Relaxed structures from a DFT study of an As vacancy near the interface of Al2O3 on As-terminated In0.5Ga0.5As(001)

They can include metastable forms and reference structures, such as a clean host or a free molecule. Learned potentials proposed many of the starting structures, and made any amorphous part.

A periodic cell (Al116As111Ga48H8In48O162, charge +3), relaxed in HSE06:
493
Lattice="11.849 11.7451 0 -11.849 11.7451 0 -0.5169 -0.4714 31.2563" pbc="T T T"
As 4.185 4.738 0.242
As -10.972 12.414 0.247
As 0.921 12.475 0.23
As -3.862 13.82 0.228
As 7.961 13.807 0.239
As 4.161 16.474 0.211
As -3.732 7.758 0.302
As -3.722 19.493 0.268
H 5.285 5.776 0.41
As -1.189 16.597 0.389
H 5.263 17.509 0.385
As -1.203 4.866 0.474
As 0.683 18.257 0.496
As 0.675 6.523 0.58
As -8.407 9.341 0.639
As 9.611 9.705 0.632
As 3.441 9.343 0.666
As -2.239 9.701 0.663
In 5.789 8.733 1.545
In -0.043 14.512 1.547
In -0.044 2.746 1.559
In -6.072 8.739 1.551
Ga -9.2 11.469 1.618
Ga 2.655 11.487 1.617
In -6.096 14.683 1.678
In 5.73 14.696 1.667
Ga -3.308 11.757 1.764
Ga 8.534 11.752 1.756
Ga 2.647 5.733 1.937
Ga -2.853 5.951 1.922
In -0.155 8.636 1.928
Ga 2.635 17.479 1.902
Ga -2.834 17.689 1.864
In -0.138 20.372 1.865
As -7.73 13.07 3
As 4.12 13.077 3.01
As -4.475 4.41 3.126
As 10.088 13.145 3.116
As -1.754 13.157 3.111
As -4.453 16.16 3.112
As 4.203 7.216 3.197
As -4.609 10.188 3.202
As 7.248 10.179 3.2
As 4.19 18.957 3.181
As 1.426 4.107 3.291
As 1.4 10.159 3.324
As 1.419 15.87 3.279
As 1.396 21.879 3.312
As -1.715 7.319 3.549
As -1.694 19.053 3.499
In -6.197 11.682 4.631
In 5.658 11.678 4.626
Ga -3.15 14.589 4.59
Ga 8.693 14.583 4.592
In 5.73 5.729 4.684
Ga 2.811 8.657 4.691
In -0.263 11.645 4.67
In 11.591 11.628 4.658
Ga -8.989 14.476 4.681
Ga 2.848 14.49 4.675
In 5.711 17.48 4.685
Ga 2.807 20.39 4.686
In -0.122 5.648 4.754
Ga -3.215 8.783 4.783
Ga 8.656 8.763 4.758
In -0.123 17.402 4.75
As -7.718 10.175 6.14
As 4.136 10.182 6.145
As -10.425 13.041 6.121
As -4.531 13.114 6.075
As 1.414 13.065 6.124
As 7.316 13.111 6.079
As 4.181 4.224 6.159
As -1.819 4.255 6.158
As -4.578 7.242 6.162
As 1.447 7.189 6.163
As -1.816 10.218 6.206
As 10.043 10.2 6.197
As -1.812 16.002 6.155
As 4.166 15.979 6.161
As 1.45 18.93 6.167
As -4.553 18.979 6.156
In -0.166 2.792 7.57
Ga 2.802 5.721 7.595
Ga -3.178 5.777 7.596
In -6.137 8.722 7.636
In -0.188 8.679 7.585
In 5.731 8.718 7.621
Ga -9.085 11.601 7.626
Ga 2.758 11.62 7.615
Ga -3.186 11.684 7.614
Ga 8.669 11.67 7.599
In -6.075 14.535 7.63
In 5.762 14.54 7.622
In -0.172 14.55 7.594
Ga -3.163 17.514 7.602
Ga 2.791 17.465 7.613
In -0.18 20.416 7.589
As -4.533 4.313 9.082
As 1.407 4.281 9.055
As -1.814 7.244 9.071
As 4.143 7.205 9.056
As -10.443 10.129 9.092
As -4.526 10.194 9.089
As 1.391 10.157 9.072
As 7.337 10.19 9.084
As -7.694 13.073 9.093
As -1.79 13.111 9.072
As 4.135 13.092 9.084
As 10.065 13.107 9.053
As -4.515 16.045 9.09
As 1.403 16.032 9.081
As -1.792 18.974 9.081
As 4.129 18.953 9.076
Ga -3.136 2.846 10.492
Ga 2.796 2.838 10.505
In -0.231 5.734 10.492
In 5.715 5.755 10.543
Ga 2.771 8.671 10.492
Ga 8.703 8.718 10.546
In -0.204 11.632 10.53
In 5.737 11.638 10.548
In 11.642 11.617 10.502
Ga -3.127 14.59 10.528
Ga 2.773 14.572 10.538
In -0.222 17.479 10.539
Ga 2.764 20.387 10.548
Ga -3.161 8.733 10.559
In -6.102 11.628 10.588
In 5.696 17.5 10.562
As 1.381 1.395 11.943
As 1.337 7.239 11.93
As -1.791 4.261 12.012
As 4.138 4.27 12.049
As -4.557 7.243 12.004
As -7.672 10.078 12.006
As 4.171 10.098 11.956
As -1.78 10.198 12.044
As 10.094 10.186 12.043
As -4.487 13.149 12.023
As 1.37 13.141 11.983
As 7.332 13.18 11.973
As -1.757 15.977 12.048
As 1.367 18.933 12.028
As -4.539 18.982 11.991
As 4.122 16.02 12.059
Ga -9.069 11.64 13.263
Ga 2.782 11.615 13.289
Ga -3.202 5.738 13.405
Ga 2.697 5.803 13.363
Ga 8.702 11.735 13.4
Ga -3.181 17.473 13.382
In -0.17 2.821 13.485
In -0.185 8.694 13.484
In 5.754 8.691 13.515
Ga -3.086 11.745 13.499
In -6.035 14.604 13.535
In 5.785 14.604 13.533
Ga 2.666 17.422 13.504
In -0.177 20.421 13.512
In -6.1 8.655 13.587
In -0.167 14.545 13.594
As 1.422 10.273 14.812
As -7.706 12.961 14.828
As 4.135 13.019 14.772
As -1.88 7.185 14.851
As 4.01 7.209 14.875
As -10.329 10.274 14.877
As -4.451 10.275 14.895
As 7.401 10.284 14.862
As -1.869 18.9 14.875
As 4.02 18.879 14.94
As -1.795 1.444 15.034
As -4.546 4.434 15.046
As 1.298 4.423 14.976
As -4.509 16.17 15.038
As 1.391 15.986 15.147
As -1.712 13.098 15.151
Ga 3.084 3.085 15.905
In -0.499 22.993 16.176
Ga -3.057 8.802 16.318
Ga 8.728 8.756 16.282
Ga 2.856 8.911 16.274
In 5.607 11.553 16.322
In 5.569 5.836 16.44
Ga -8.961 8.807 16.354
In -6.165 11.53 16.436
Ga 2.799 14.276 16.422
Ga -3.189 2.975 16.497
In -0.358 5.887 16.514
Ga -3.131 14.685 16.472
In -0.329 17.512 16.468
In -0.074 11.534 16.612
In 5.506 17.461 16.577
As -5.246 7.945 17.537
As 0.764 8.034 17.511
As 6.578 8.017 17.527
As 0.737 19.713 17.501
As -7.238 15.394 17.64
H 8.434 12.06 17.704
As 7.308 13.083 17.72
H -3.418 12.098 17.768
As 2.15 12.314 17.777
As -4.524 13.136 17.791
As 4.597 15.253 17.758
As -1.2 9.494 17.928
As -7.114 9.551 17.922
As 4.693 9.636 17.865
As -1.201 21.209 17.91
As -1.833 4.511 18.236
As -1.841 16.224 18.238
H 1.075 7.719 18.959
H 1.026 19.46 18.965
Al 3.045 3.954 19.365
Al 3.039 15.665 19.456
O -2.242 11.464 19.735
O 0.061 1.962 19.813
O 1.448 4.634 19.771
O 9.628 11.438 19.795
O 1.433 16.372 19.761
O -4.989 17.62 19.805
Al -0.144 3.773 19.855
O -4.931 5.824 19.854
Al -4.89 7.762 19.937
Al 6.911 7.819 19.92
O 0 13.676 19.944
Al -0.145 15.462 19.867
Al -3.232 17.401 19.927
Al -3.183 5.602 20.046
Al 1.588 12.787 20.069
Al 7.441 13.463 20.129
O -4.875 9.537 20.224
O 6.961 9.583 20.236
Al -4.398 13.432 20.234
O -9.003 14.08 20.208
Al -1.472 1.113 20.341
O 4.53 12.067 20.322
O -2.771 2.376 20.357
O -3.045 7.394 20.433
O -7.317 11.978 20.363
O -3.073 19.17 20.372
Al -3.494 10.615 20.519
Al -1.435 12.753 20.49
O -2.724 14.019 20.532
O 3.824 5.086 20.582
Al 8.341 10.654 20.592
Al 5.632 10.791 20.63
O 3.849 16.871 20.581
Al -6.192 10.726 20.665
O 2.779 14.217 20.673
O -5.814 14.448 20.724
O 6.113 14.498 20.734
Al -10.422 13.089 20.809
Al -7.382 13.593 20.771
Al 4.517 13.665 20.807
Al -6.334 5.669 20.905
Al 5.464 5.721 20.861
O 7.127 11.898 20.937
O -4.709 11.843 20.964
Al 2.139 5.779 21.082
O -6.366 7.438 21.106
O 5.449 7.48 21.104
Al 2.158 17.546 21.061
O -10.855 11.486 21.226
O 1.146 11.622 21.269
O 2.653 7.461 21.405
O 2.637 19.232 21.443
O -3.101 16.633 21.545
O -0.637 3.861 21.597
O 0.397 6.391 21.579
O -0.693 15.556 21.591
O 0.405 18.062 21.612
O -3.046 4.812 21.652
Al -1.984 8.194 21.67
Al -2.081 19.873 21.684
O -0.295 8.885 21.821
O -2.697 9.819 21.877
O 9.088 9.769 21.946
O -0.395 20.502 21.929
Al -2.409 3.088 22.035
Al -7.671 8.24 22.026
Al 4.133 8.296 22.026
O 4.74 10.006 22.027
Al -2.508 15.009 22.011
O -1.365 1.236 22.091
O -7.098 9.963 22.06
Al 1.102 7.866 22.34
Al 0.653 10.402 22.349
O -1.327 12.435 22.265
O 1.367 2.177 22.422
O -5.553 5.048 22.426
O -5.621 16.815 22.367
Al 1.07 19.511 22.439
Al 0.535 22.039 22.355
O 4.456 14.333 22.534
O -7.564 14.386 22.476
Al -5.737 15.011 22.47
Al 6.262 14.993 22.487
O 2.029 16.468 22.508
O 1.937 4.762 22.604
O -4.093 14.275 22.64
Al 0.228 16.65 22.637
Al 0.119 5.066 22.666
O 7.872 14.163 22.691
Al 2.753 14.905 22.748
Al 2.68 3.234 22.915
Al -3.86 5.798 22.931
Al -3.948 17.475 22.868
O -2.515 7.089 22.997
O 1.965 9.402 22.968
O -2.779 18.859 23.013
O -10.025 9.351 23.084
Al -0.267 1.999 23.163
Al -2.092 10.788 23.222
Al -0.413 13.547 23.316
O 1.25 14.169 23.295
Al 9.58 10.419 23.481
Al -7.049 10.933 23.611
Al 4.765 10.923 23.606
O -7.732 7.669 23.731
O 4.042 7.703 23.732
O -5.955 12.502 23.716
O -1.754 14.668 23.66
O -0.58 22.532 23.745
O -1.579 3.045 23.775
O -0.417 10.705 23.82
O 5.913 12.393 23.817
O -3.352 11.717 24.017
Al -4.339 13.167 23.99
O 1.177 7.371 24.063
O 8.441 11.584 24.088
O 3.54 12.233 24.128
Al 7.508 13.103 24.053
O 1.259 18.936 24.115
O -4.734 7.01 24.218
O -8.285 12.229 24.223
O 6.165 14.824 24.328
O -5.85 14.953 24.297
O -3.529 16.499 24.332
O -0.409 16.849 24.301
O -3.507 4.81 24.424
O -0.389 5.226 24.385
O 6.043 9.868 24.404
O -5.687 10.022 24.393
Al 4.659 13.642 24.446
O -2.768 9.383 24.497
Al -7.178 13.625 24.502
O -4.9 18.49 24.465
Al -3.023 7.659 24.622
Al -9.271 8.505 24.57
Al 2.522 8.596 24.553
O 3.242 15.016 24.615
O 0.451 1.379 24.662
O 2.978 3.187 24.715
O 8.888 9.23 24.659
Al -3.189 19.225 24.727
Al -6.43 7.126 24.785
Al 5.225 7.105 24.867
O -8.062 9.907 24.854
O 3.707 9.953 24.877
Al -1.895 15.972 24.881
Al -1.858 4.317 24.979
Al 7.571 10.338 25.036
Al -4.088 10.393 24.972
O 0.006 13.125 24.995
Al -5.147 4.578 25.107
Al -5.241 16.487 25.062
Al 1.538 14.138 25.196
O 4.914 5.402 25.285
Al -11.875 11.544 25.254
O 5.139 17.169 25.253
Al 0.709 6.285 25.362
Al -0.124 11.448 25.399
Al 0.843 17.694 25.355
Al 1.62 2.267 25.621
Al -8.775 11.349 25.745
Al 2.997 11.452 25.69
O -3.965 13.417 25.77
O 7.921 13.358 25.829
Al 3.623 16.328 25.813
Al 3.466 4.574 25.901
O -10.496 10.712 25.879
O 1.351 10.707 25.935
O 2.288 5.801 25.997
O -2.255 6.95 25.973
Al -6.472 9.783 26.004
Al 5.207 9.777 26.044
O 2.521 17.631 25.96
O -2.278 18.576 26
O 1.003 15.476 26.201
O -6.495 8.031 26.319
O 2.174 8.365 26.302
O 2.449 13.051 26.282
O -6.918 13.744 26.299
O 4.942 13.687 26.266
O 2.233 20.169 26.32
O 5.211 8.028 26.365
O 10.518 11.977 26.397
O -1.983 15.164 26.44
O 0.836 3.44 26.523
O -2.01 3.484 26.528
O -1.523 11.788 26.473
O -9.313 12.876 26.54
O -4.672 10.15 26.601
O 6.985 10.17 26.648
Al -2.341 13.396 26.598
Al -2.338 1.714 26.664
Al -5.283 14.13 26.732
O -5.049 15.896 26.704
Al 6.557 14.053 26.758
O 6.827 15.814 26.764
O -7.352 11.038 26.894
O 4.363 11.087 26.908
O 0.312 18.418 26.897
O 0.22 6.771 26.991
Al -1.249 19.253 27.238
O -0.727 20.984 27.187
O -0.722 9.266 27.296
Al 1.116 9.518 27.342
Al 1.119 21.269 27.314
Al -1.39 7.597 27.357
O 3.451 3.8 27.521
Al 2.071 6.944 27.534
Al 3.502 13.761 27.545
O 3.513 15.576 27.452
Al 2.151 18.707 27.475
Al -8.301 13.735 27.713
Al 10.662 10.85 27.875
Al -1.186 10.853 27.999
Al 1.12 15.399 27.959
Al -6.643 7.583 28.063
Al 5.157 7.58 28.106
Al 1.075 3.582 28.219
O 3.786 6.479 28.262
O -3.299 8.388 28.321
Al -4.074 9.945 28.259
Al 7.678 9.973 28.271
Al -2.152 15.433 28.3
Al -5.098 16.592 28.331
O 3.836 18.248 28.264
O -2.469 1.923 28.427
Al -2.166 3.7 28.396
Al -5.097 4.838 28.355
O 8.414 8.431 28.363
O -11.363 11.081 28.354
O 0.5 11.135 28.366
O -4.923 13.743 28.379
O -2.461 13.652 28.365
O 6.9 13.725 28.414
O -5.245 6.579 28.457
O 6.56 6.572 28.457
O 9.047 11.124 28.531
O 1.858 13.871 28.607
O 1.763 20.168 28.644
O 1.784 8.452 28.665
Al -7.046 11.134 28.672
O -2.764 11.086 28.722
Al 4.753 11.205 28.672
O -0.487 15.831 28.655
O -3.388 16.645 28.737
O 1.69 17.013 28.702
O 1.912 2.089 28.805
O -3.409 4.889 28.82
O 1.645 5.264 28.794
O -7.136 9.118 28.801
O 4.688 9.139 28.808
O -1.491 18.488 28.838
O -0.525 4.058 28.862
O -1.525 6.708 28.921
O 4.463 13.067 28.903
Al 3.603 4.865 29.033
O -5.242 11.091 29.003
O 6.56 11.137 29.046
O -7.31 13.004 28.984
Al 3.614 16.611 28.982
Al -3.392 18.583 29.111
Al -3.404 6.817 29.171
O -8.847 10.998 29.179
O 2.994 11.043 29.238
Al -3.842 12.509 29.185
Al 7.995 12.517 29.196
O -6.411 15.796 29.195
O 5.427 15.818 29.209
Al -10.287 12.121 29.4
Al 1.566 12.204 29.365
Al -0.082 17.45 29.354
Al -0.119 5.713 29.456
Al -8.799 9.238 29.581
Al 3.046 9.283 29.616
Al -6.096 14.074 29.708
Al 5.683 14.081 29.695
H -2.334 9.437 30.49
H 9.49 9.464 30.453

A periodic cell (Al116As111Ga48H8In48O162, charge +2, net moment 1 μB), relaxed in HSE06:
493
Lattice="11.849 11.7451 0 -11.849 11.7451 0 -0.5169 -0.4714 31.2563" pbc="T T T"
As 4.183 4.738 0.237
As -10.969 12.417 0.243
As 0.923 12.478 0.229
As -3.868 13.819 0.217
As 7.956 13.805 0.229
As 4.162 16.474 0.206
As -3.733 7.758 0.299
As -3.722 19.493 0.264
H 5.282 5.776 0.404
As -1.188 16.599 0.386
H 5.263 17.509 0.38
As -1.199 4.869 0.472
As 0.683 18.259 0.49
As 0.677 6.527 0.575
As -8.407 9.342 0.633
As 9.612 9.704 0.628
As 3.442 9.345 0.663
As -2.239 9.702 0.66
In 5.789 8.733 1.546
In -0.044 14.514 1.548
In -0.043 2.748 1.559
In -6.074 8.739 1.552
Ga -9.2 11.469 1.616
Ga 2.656 11.488 1.619
In -6.097 14.684 1.676
In 5.731 14.697 1.667
Ga -3.308 11.759 1.762
Ga 8.535 11.752 1.754
Ga 2.648 5.734 1.935
Ga -2.851 5.951 1.921
In -0.155 8.638 1.929
Ga 2.636 17.479 1.898
Ga -2.833 17.689 1.863
In -0.138 20.373 1.865
As -7.729 13.07 2.999
As 4.121 13.077 3.01
As -4.473 4.41 3.125
As 10.089 13.145 3.114
As -1.755 13.158 3.11
As -4.453 16.161 3.11
As 4.204 7.216 3.197
As -4.608 10.189 3.201
As 7.25 10.18 3.199
As 4.191 18.956 3.181
As 1.428 4.109 3.291
As 1.401 10.159 3.325
As 1.421 15.873 3.278
As 1.397 21.879 3.311
As -1.713 7.318 3.549
As -1.694 19.053 3.498
In -6.195 11.683 4.634
In 5.661 11.679 4.63
Ga -3.15 14.59 4.593
Ga 8.696 14.583 4.595
In 5.732 5.73 4.688
Ga 2.813 8.657 4.695
In -0.262 11.647 4.673
In 11.593 11.629 4.662
Ga -8.989 14.476 4.685
Ga 2.849 14.491 4.677
In 5.713 17.481 4.688
Ga 2.808 20.391 4.689
In -0.119 5.648 4.759
Ga -3.213 8.783 4.785
Ga 8.659 8.764 4.762
In -0.121 17.404 4.754
As -7.717 10.175 6.141
As 4.138 10.181 6.147
As -10.423 13.042 6.125
As -4.531 13.116 6.078
As 1.415 13.067 6.127
As 7.319 13.111 6.081
As 4.183 4.224 6.161
As -1.815 4.253 6.16
As -4.576 7.243 6.163
As 1.451 7.189 6.167
As -1.814 10.218 6.208
As 10.045 10.2 6.199
As -1.811 16.003 6.157
As 4.168 15.978 6.161
As 1.451 18.932 6.17
As -4.552 18.98 6.159
In -0.165 2.791 7.582
Ga 2.804 5.718 7.605
Ga -3.176 5.776 7.6
In -6.136 8.722 7.642
In -0.185 8.679 7.592
In 5.735 8.721 7.631
Ga -9.084 11.6 7.635
Ga 2.761 11.621 7.62
Ga -3.184 11.685 7.618
Ga 8.674 11.671 7.608
In -6.076 14.535 7.639
In 5.763 14.539 7.627
In -0.171 14.554 7.601
Ga -3.16 17.517 7.61
Ga 2.793 17.465 7.617
In -0.178 20.419 7.6
As -4.53 4.31 9.083
As 1.411 4.276 9.064
As -1.809 7.241 9.073
As 4.146 7.204 9.061
As -10.441 10.132 9.1
As -4.525 10.197 9.092
As 1.396 10.157 9.076
As 7.341 10.192 9.09
As -7.696 13.074 9.1
As -1.788 13.112 9.075
As 4.14 13.09 9.088
As 10.069 13.104 9.063
As -4.514 16.047 9.095
As 1.402 16.038 9.086
As -1.79 18.976 9.088
As 4.13 18.953 9.077
In -0.2 -0.124 10.526
Ga -3.137 2.843 10.504
Ga 2.788 2.826 10.529
In -0.229 5.728 10.504
Ga 2.777 8.671 10.503
In -0.2 11.634 10.536
Ga -3.124 14.593 10.537
Ga 2.776 14.575 10.54
In 5.718 5.757 10.557
Ga -3.157 8.732 10.56
Ga 8.713 8.727 10.562
In -6.103 11.627 10.599
In 5.746 11.642 10.563
In -0.213 17.492 10.557
In 5.699 17.5 10.563
Ga 2.763 20.381 10.558
As 1.342 7.236 11.937
As 1.384 1.389 11.975
As -1.785 4.253 12.016
As -4.552 7.243 12.001
As -7.672 10.075 12.007
As 4.18 10.095 11.965
As -1.776 10.196 12.045
As 1.374 13.143 11.985
As -4.489 13.154 12.027
As 7.346 13.171 11.988
As -4.535 18.986 11.997
As 1.357 18.958 12.049
As 4.138 4.27 12.056
As 10.097 10.189 12.058
As -1.756 15.985 12.053
As 4.122 16.022 12.059
Ga -9.088 11.597 13.302
Ga 2.788 11.616 13.293
Ga -3.201 5.733 13.401
Ga 2.692 5.794 13.381
Ga 8.738 11.75 13.444
Ga -3.172 17.488 13.398
In -0.208 2.787 13.522
In -0.182 8.691 13.49
In 5.769 8.694 13.536
Ga -3.087 11.745 13.5
In -6.039 14.605 13.55
In 5.79 14.604 13.529
Ga 2.669 17.436 13.499
In -6.1 8.651 13.583
In -0.163 14.551 13.597
In -0.169 20.468 13.568
As 1.427 10.272 14.815
As -7.705 12.954 14.821
As 4.142 13.017 14.774
As -1.876 7.178 14.852
As 4.012 7.209 14.88
As -10.369 10.304 14.932
As -4.45 10.272 14.894
As 7.417 10.281 14.875
As -1.863 18.919 14.886
As 4.029 18.877 14.944
As -4.543 4.432 15.04
As 1.292 4.407 14.973
As -4.512 16.179 15.042
As -1.736 1.361 15.09
As -1.712 13.1 15.148
As 1.394 15.996 15.144
Ga 3.03 3.025 15.941
Ga -8.966 8.82 16.332
Ga -3.053 8.798 16.314
Ga 8.804 8.816 16.316
Ga 2.859 8.908 16.285
In 5.619 11.549 16.325
Ga -3.153 2.935 16.421
In -6.171 11.528 16.431
Ga 2.8 14.283 16.413
In 5.56 5.835 16.459
In -0.356 5.869 16.514
Ga -3.127 14.695 16.467
In -0.312 17.539 16.471
In -0.074 11.536 16.61
In -11.964 11.595 16.644
In 5.517 17.457 16.571
As -5.238 7.943 17.534
As 0.763 8.026 17.505
As 6.588 8.022 17.517
As 0.757 19.723 17.515
As -7.256 15.382 17.638
H 8.43 12.056 17.688
As 7.317 13.092 17.694
H -3.414 12.105 17.759
As 2.147 12.325 17.773
As -4.524 13.14 17.776
As 4.597 15.25 17.759
As -7.107 9.548 17.921
As -1.196 9.491 17.923
As 4.701 9.633 17.876
As -1.172 21.224 17.944
As -1.839 4.499 18.229
As -1.836 16.227 18.227
H 1.075 7.719 18.955
H 1.076 19.421 18.965
Al 3.037 3.95 19.361
Al 3.034 15.663 19.448
O -2.249 11.455 19.732
O 0.054 1.973 19.828
Al -0.151 3.778 19.849
O 1.443 4.637 19.771
O 9.607 11.448 19.787
O 1.427 16.366 19.759
O -4.997 17.601 19.794
O -4.932 5.817 19.852
Al -4.891 7.753 19.932
Al 6.903 7.81 19.906
O -0.005 13.668 19.942
Al -0.152 15.455 19.859
Al -3.239 17.391 19.913
Al -3.182 5.593 20.035
Al 1.586 12.784 20.067
Al 7.436 13.459 20.1
O -4.877 9.524 20.227
O 6.95 9.571 20.235
Al -4.404 13.425 20.214
O -9.007 14.087 20.218
Al -1.479 1.116 20.326
O 4.502 12.063 20.326
O -2.781 2.378 20.351
O -3.047 7.386 20.431
O -7.331 11.978 20.367
O -3.092 19.155 20.372
Al -3.504 10.608 20.516
Al -1.441 12.744 20.484
O -2.731 14.008 20.527
O 3.818 5.081 20.585
Al 8.326 10.649 20.575
Al -6.209 10.713 20.633
Al 5.611 10.78 20.597
O 3.843 16.866 20.578
O 2.773 14.221 20.684
O -5.813 14.443 20.721
O 6.112 14.494 20.726
Al -10.425 13.084 20.796
Al -7.384 13.594 20.763
Al 4.516 13.664 20.797
Al -6.338 5.662 20.899
Al 5.46 5.71 20.854
O -4.723 11.836 20.942
O 7.105 11.894 20.906
Al 2.135 5.777 21.078
O -6.37 7.429 21.103
O 5.445 7.467 21.1
Al 2.152 17.543 21.054
O -10.859 11.485 21.225
O 1.141 11.62 21.267
O 2.648 7.46 21.403
O 2.631 19.228 21.439
O -3.101 16.622 21.533
O -0.643 3.86 21.599
O -3.051 4.806 21.646
O 0.391 6.39 21.579
O -0.695 15.546 21.587
O 0.4 18.058 21.607
Al -1.989 8.189 21.664
Al -2.088 19.874 21.662
O -0.301 8.883 21.817
O -2.703 9.814 21.875
O 9.08 9.768 21.932
O -0.403 20.497 21.928
Al -2.415 3.08 22.026
Al -7.674 8.234 22.017
Al 4.133 8.288 22.017
O -7.104 9.956 22.048
O 4.731 9.999 22.015
Al -2.511 15 22.002
O -1.377 1.235 22.082
Al 1.097 7.864 22.336
Al 0.646 10.399 22.344
O -1.332 12.427 22.261
Al 0.528 22.035 22.346
O 1.365 2.171 22.417
O -5.558 5.042 22.423
O -5.619 16.811 22.364
Al 1.063 19.508 22.431
O 4.457 14.329 22.529
O -7.561 14.383 22.477
Al -5.735 15.006 22.465
Al 6.261 14.986 22.479
O 2.025 16.466 22.504
O 1.931 4.761 22.603
O -4.092 14.271 22.64
Al 0.224 16.645 22.629
Al 0.114 5.064 22.662
O 7.869 14.159 22.69
Al 2.749 14.898 22.723
Al -3.943 17.47 22.85
Al 2.677 3.231 22.9
Al -3.863 5.794 22.922
O -2.518 7.085 22.994
O 1.955 9.4 22.967
O -2.782 18.856 23.001
Al -0.271 1.997 23.147
O -10.031 9.349 23.077
Al -2.096 10.785 23.215
Al -0.414 13.544 23.305
O 1.248 14.165 23.285
Al 9.575 10.415 23.465
Al -7.053 10.931 23.595
Al 4.761 10.919 23.591
O -7.738 7.667 23.724
O 4.038 7.7 23.727
O -5.957 12.498 23.713
O -1.756 14.662 23.654
O -0.587 22.528 23.738
O -1.585 3.037 23.773
O -0.423 10.699 23.817
O 5.909 12.387 23.815
O -3.356 11.712 24.014
Al 7.504 13.098 24.047
Al -4.342 13.163 23.986
O 1.172 7.367 24.06
O 8.437 11.579 24.081
O 3.535 12.229 24.119
O 1.254 18.935 24.109
O -4.739 7.006 24.213
O -8.288 12.227 24.212
O 6.16 14.82 24.324
O -5.848 14.952 24.295
O -3.527 16.501 24.321
O -0.411 16.845 24.295
O -3.511 4.809 24.418
O -0.395 5.223 24.382
O 6.037 9.861 24.394
O -5.693 10.017 24.383
Al 4.654 13.64 24.435
Al 2.519 8.593 24.546
O -2.774 9.378 24.494
Al -7.182 13.625 24.487
O -4.904 18.485 24.467
Al -3.029 7.654 24.616
Al -9.276 8.504 24.559
O 8.884 9.225 24.647
O 3.237 15.011 24.605
O 0.444 1.377 24.652
O 2.973 3.186 24.706
Al -3.19 19.219 24.715
Al -6.436 7.123 24.776
O -8.067 9.906 24.845
Al 5.221 7.103 24.861
O 3.703 9.951 24.869
Al -1.896 15.967 24.871
Al -1.864 4.31 24.969
Al 7.566 10.33 25.023
Al -4.096 10.387 24.963
O 0.006 13.12 24.985
Al -5.241 16.493 25.049
Al -5.153 4.577 25.096
Al -11.881 11.543 25.243
Al 1.539 14.136 25.184
O 5.132 17.167 25.245
O 4.909 5.4 25.277
Al 0.838 17.695 25.345
Al 0.706 6.279 25.356
Al -0.127 11.446 25.392
Al 1.614 2.266 25.608
Al -8.78 11.35 25.732
Al 2.994 11.45 25.681
O -3.967 13.415 25.764
O 7.918 13.355 25.823
Al 3.617 16.323 25.802
Al 3.462 4.57 25.89
O -10.501 10.711 25.871
O 1.347 10.706 25.932
O 2.285 5.799 25.993
O -2.263 6.95 25.972
Al -6.481 9.781 25.992
Al 5.203 9.776 26.033
O 2.515 17.626 25.953
O -2.281 18.577 25.993
O 0.999 15.467 26.194
O -6.501 8.03 26.311
O 2.172 8.365 26.297
O 2.445 13.047 26.275
O -6.924 13.744 26.289
O 4.937 13.684 26.258
O 2.229 20.167 26.311
O 5.205 8.027 26.36
O 10.515 11.975 26.39
O -1.986 15.163 26.432
O 0.832 3.438 26.515
O -2.014 3.482 26.522
O -1.524 11.788 26.468
O -9.318 12.875 26.529
O -4.679 10.148 26.593
O 6.982 10.167 26.637
Al -2.344 13.395 26.59
Al -2.341 1.712 26.655
Al -5.288 14.135 26.718
Al 6.553 14.052 26.745
O -5.05 15.9 26.694
O 6.823 15.814 26.755
O -7.358 11.036 26.885
O 4.359 11.083 26.9
O 0.309 18.417 26.89
O 0.218 6.769 26.984
Al -1.251 19.251 27.23
O -0.729 20.982 27.181
Al -1.389 7.593 27.35
O -0.726 9.264 27.293
Al 1.113 9.518 27.338
Al 1.117 21.268 27.306
O 3.509 15.573 27.444
O 3.447 3.8 27.512
Al 2.069 6.944 27.527
Al 3.5 13.758 27.535
Al 2.148 18.706 27.465
Al -8.304 13.734 27.7
Al 10.66 10.849 27.867
Al -1.191 10.851 27.993
Al 1.117 15.395 27.952
Al -6.647 7.581 28.054
Al 5.153 7.58 28.1
Al 1.071 3.58 28.211
Al -5.101 4.836 28.346
O 3.781 6.479 28.258
O -3.31 8.39 28.322
Al -4.082 9.946 28.251
Al 7.675 9.972 28.26
O -11.366 11.079 28.349
Al -2.157 15.433 28.29
Al -5.101 16.592 28.322
O 3.832 18.247 28.257
O -2.473 1.922 28.419
Al -2.17 3.699 28.387
O 8.41 8.431 28.359
O 0.495 11.133 28.364
O -4.928 13.745 28.366
O -2.465 13.652 28.357
O 6.896 13.724 28.403
O -5.25 6.577 28.451
O 6.556 6.572 28.452
O 9.043 11.122 28.523
O 1.855 13.868 28.601
O -0.491 15.829 28.648
O 1.761 20.168 28.636
O 1.78 8.451 28.66
Al -7.051 11.135 28.661
O -2.77 11.086 28.713
Al 4.749 11.202 28.664
O -3.391 16.644 28.73
O 1.687 17.009 28.696
O 1.908 2.087 28.796
O -3.414 4.887 28.814
O 1.642 5.26 28.789
O -7.139 9.117 28.792
O 4.684 9.137 28.804
O -1.493 18.486 28.831
O -0.529 4.056 28.854
O -1.529 6.707 28.915
O 4.459 13.065 28.895
Al 3.598 4.863 29.025
O -5.248 11.094 28.994
O 6.557 11.135 29.035
O -7.314 13.005 28.973
Al 3.61 16.609 28.973
Al -3.395 18.583 29.106
Al -3.41 6.817 29.166
O -8.85 10.997 29.172
O 2.99 11.041 29.231
Al -3.848 12.512 29.174
Al 7.991 12.517 29.186
O -6.415 15.797 29.186
O 5.422 15.816 29.2
Al -0.085 17.447 29.348
Al -10.29 12.12 29.393
Al 1.563 12.203 29.36
Al -0.124 5.71 29.452
Al -8.801 9.237 29.573
Al 3.042 9.281 29.612
Al -6.099 14.074 29.697
Al 5.681 14.079 29.686
H -2.332 9.439 30.489
H 9.493 9.463 30.45
